Simulation summary

[r2SCAN+rVV10] PbMn2Br6, I substituting for Br (next to 3 Mn) in a sheet, 1 in 18: VBM depth below vacuum = 6.58 eV
[PBEsol+U] MgZn2S3 [Cmc21], (100) surface, 11.6 Å film: VBM depth below vacuum = 6.58 eV
[N12-SX] CuBSe2 [Pna21], (010) surface, 3.7 Å film: VBM depth below vacuum = 5.54 eV
[r2SCAN] orthorhombic Cd2HgTe3(110) slab [Cmc2_1], 13.8 Å film: VBM depth below vacuum = 5.47 eV
[PBEsol] tetragonal MgZrN2(101) slab [I4_1/amd], 8.0 Å film: VBM depth below vacuum = 4.36 eV
[r2SCAN] Cs2HOCl, thin (010)-oriented layer, about 9 Å thick (on the ordered crystal's own axes), with Rb for the outermost Cs: VBM depth below vacuum = 4.88 eV
[HISS+SOC] LaBiO3 [P21/c], (010) surface, 12.7 Å film (remark: doubtful: the cells may differ in a second way, such as a distortion that only some of them made, so their differences needn't come from the stated change): VBM depth below vacuum = 5.69 eV
[GAM] monoclinic RbLiCd3O4(010) slab [Cm], 7.3 Å film: VBM depth below vacuum = 4.65 eV
[r2SCAN] monoclinic LaTiO3 (lanthanum titanium trioxide) [C2/m], (001) face, 11.7 Å film: VBM depth below vacuum = 2.68 eV
[TASK] monoclinic BeCuGaSe3(010) slab [Cm], 3.8 Å film: VBM depth below vacuum = 5.20 eV
[HISS] SiSSe [P21/c], sheet, 1 layer: VBM depth below vacuum = 7.29 eV
[HSE06] pyrite-type lead(IV) oxide(110) slab, 7.6 Å film: VBM depth below vacuum = 7.96 eV
[LDA] Sn3Ge2Si [I-4m2], (100) surface, 8.6 Å film, hydrogen-capped: VBM depth below vacuum = 4.45 eV
[v2-sregTM] ZrSe2Cl2, F substituting for Cl in a sheet, 25% F (remark: doubtful): VBM depth below vacuum = 5.94 eV
[PBEsol] monoclinic Cs5H4Br(110) slab [C2/m], 13.0 Å film: VBM depth below vacuum = 2.96 eV
[PBEsol] tetragonal HfZrSn2S8(100) slab [I-4m2], 8.3 Å film: VBM depth below vacuum = 6.00 eV
[vdW-DF2] tetragonal K2NaNbO4(100) slab [I-4], 8.6 Å film: VBM depth below vacuum = 4.47 eV
[SCAN] orthorhombic Al5As3Sb2(100) slab [Imm2], 8.3 Å film: VBM depth below vacuum = 5.40 eV
[HSEsol] tetragonal LiAlSe2 (lithium aluminum selenide) [I-42d], (110) face, 8.3 Å film: VBM depth below vacuum = 6.79 eV
[HSE06] CdAlAsSe [R3m], (11-20) surface, 4.1 Å film: VBM depth below vacuum = 6.22 eV
[PBEsol+D3] tetragonal K4OBr2(100) slab [I4/mmm], 10.2 Å film: VBM depth below vacuum = 2.34 eV
[r2SCAN] monoclinic Ba2CN2Br2(010) slab [C2/m], 4.6 Å film: VBM depth below vacuum = 5.12 eV
[vdW-DF-cx] KCuTe, thin (11-20)-oriented layer, about 11 Å thick (on the ordered crystal's own axes): VBM depth below vacuum = 3.99 eV
[PBEsol] tetragonal CsLiMgS2(100) slab [I-4m2], 6.2 Å film: VBM depth below vacuum = 4.45 eV